First-principles data

compound & symmetry & method & remark & ΔE$_{f}$ [eV atom⁻¹] \\
\hline
AlMoRh$_{2}$ & P4/mmm, #123 & PET-MAD-S 1.6 (machine-learned potential) & - & -0.60 \\
CuInNO & Pmc2$_{1}$, #26 & DFT (r2SCAN) & - & -0.31 \\
N$_{2}$VY & P6$_{3}$/mmc, #194 & optB88-vdW & - & -1.49 \\
TiHfTaSe6 & P3m1 & PET-OMat-S (machine-learned potential) & doubtful: it includes the strain energy of another functional's geometry & -1.05 \\
BSe & R-3m & rev-vdW-DF2 & - & -0.16 \\
CuInPt$_{2}$ & I4/mmm, #139 & SCAN+rVV10 & - & -0.45 \\
InNa$_{2}$NbO$_{4}$ & I-42m, #121 & GAM & doubtful: it relaxed to a cell whose proportions differ from the given one's by over 8% & -1.76 \\
SrCaAgBi & F-43m & MACE-MPA-0 (machine-learned potential) & - & -0.61 \\